Calculated properties

Compound, Symmetry, Case, Functional, Remark, Electron affinity [eV], experiment
monoclinic Al₂GaCu₃Se₆ (112̄), No. 5, "terminated by 3 Cu over 3 Se, 3 Cu, 3 Se and 3 Al, from the bulk band edges", HSE, -, 3.8, -
tetragonal ordered AgGa₀.₅Al₀.₅Te₂ (101), No. 82, "terminated by Ag over Te, Ag, Te and Al, from the bulk band edges", r²SCAN+rVV10, -, 4.0, -
orthorhombic calcium borohydride diammoniate (001), No. 60, "terminated by H over H and N, from the bulk band edges", HSE, -, -0.2, -
BaDyCuTe3, Cmcm, "(001) surface, ending in half a plane of BaCuTe over Te, from the bulk band edges", r²SCAN+rVV10, 4f levels left out, 3.6, -
ScFe2Si2, Pbcm, "(011) surface, ending in Sc over Si, from the bulk band edges", r²SCAN, -, 4.0, -
monoclinic Mg₃Te₂Se (101), No. 9, "terminated by Mg over MgTe₂Se, from the bulk band edges", HSE, -, 3.2, -
NaAlO2, Pna21, "(010) surface, ending in O over NaAl, from the bulk band edges", r²SCAN, -, 2.0, -
monoclinic SrP₇ (102̄), No. 14, "terminated by Sr over P, from the bulk band edges", HSE, -, 2.6, -
double perovskite MoMnBa₂O₆ (110), -, "terminated by 2 O over Ba₂MnMoO₂, from the bulk band edges", r²SCAN+U, -, 3.5, -
KVO3, Pbcm, "(010) surface, ending in O over K, from the bulk band edges", r²SCAN, -, 3.6, -
NiV2O6, P-1, "(010) surface, ending in 3 O over V, from the bulk band edges", r²SCAN+U, -, 5.7, -
cubic Mo₄GaTe₄Se₄ (311), No. 216, "terminated by TeSe over Ga, from the bulk band edges", HSE, -, 4.7, -
monoclinic CrAlY₂O₆ (113̄), No. 14, "terminated by O over 3 O, from the bulk band edges", HSE, -, 1.7, -
monoclinic ordered ZnTe₀.₅Se₀.₅ (113̄), No. 8, "terminated by Zn₂TeSe over Zn₂TeSe, from the bulk band edges", r²SCAN+rVV10, -, 3.9, -
triclinic C₇H₅LaO₇S (11̄0), No. 2, "terminated by 2 H (out of 3 H) over H (out of 3 H) and CHO₂, from the bulk band edges", r²SCAN+rVV10, -, 2.6, -
orthorhombic IrGd₂O₆ (010), No. 19, "terminated by Gd over O, from the bulk band edges", HSE, -, 3.0, -
cubic GeV₄S₈ (210), -, "terminated by S (out of VS) over S (out of 3 S), V, 2 S (out of 3 S), V (out of VS) and Ge, from the bulk band edges", r²SCAN, -, 5.2, -
tetragonal In₂Ba₃O₅F₂ (001), No. 139, "terminated by F over Ba, from the bulk band edges", HSE, -, 0.7, -
hexagonal disodium diselenide (101̄1), No. 194, "terminated by half a plane of Na over Na and Se, from the bulk band edges", HSE, -, 2.3, -
monoclinic UNaP₃O₁₁ (100), No. 14, "terminated by 2 O over O, from the bulk band edges", HSE, -, 3.6, -
BaAl4Sb2O12, I4/m, "(110) surface, ending in half a plane of Ba over 3 O, from the bulk band edges", r²SCAN, -, 1.6, -
Cd2TeSe, P3m1, "(10-12) surface, ending in half a plane of Cd over Te, from the bulk band edges", HSE, -, 4.7, -
rhombohedral ScInB₂O₆ (101̄7), No. 148, "terminated by half a plane of InO₂ over BO, from the bulk band edges", HSE, -, 2.3, -
triclinic CrCaP₂O₇ (100), No. 2, "terminated by O over O, from the bulk band edges", r²SCAN+U, -, 3.5, -
monoclinic C₈H₈BF₂LiN₂O₄ (010), No. 11, "terminated by N (out of ON) over C, 2 H, C, C, 2 H, 2 H, C, C, 2 H, C, ON, O, C, LiBF₂, C, O, ON, C, 2 H, C, C, 2 H, 2 H, C, C, 2 H, C, ON and O, from the bulk band edges", HSE, -, 3.0, -
monazite-type lanthanum chromate(V), -, "(011) surface plane, terminated by O over O and LaCr, from the bulk band edges", r²SCAN+U, -, 4.8, -
Be4Te3Se, P-4m2, "(001) surface, ending in half a plane of Be over Te, Be, Te, Be and Te, from the bulk band edges", r²SCAN, -, 2.9, -
inverse spinel dizinc stannate (110), No. 91, "terminated by half a plane of Zn over ZnO, from the bulk band edges", r²SCAN, -, 4.3, Zn2SnO4 (Fd-3m): electron affinity 4.33 eV
monoclinic AlAgTeSe (111̄), No. 9, "terminated by Se over Al, from the bulk band edges", r²SCAN+rVV10, -, 4.0, -
tetragonal CH₅B₉Br₅Cs (100), No. 129, "terminated by H over 2 Br and B, from the bulk band edges", HSE, -, 2.8, -
monoclinic V₄Ba₃O₁₃ (100), No. 15, "terminated by Ba over 2 O, from the bulk band edges", r²SCAN, -, 2.5, -
orthorhombic ordered Mg₀.₅Zn₀.₅S (010), No. 26, "terminated by ZnS over MgS, from the bulk band edges", HSE, -, 3.5, -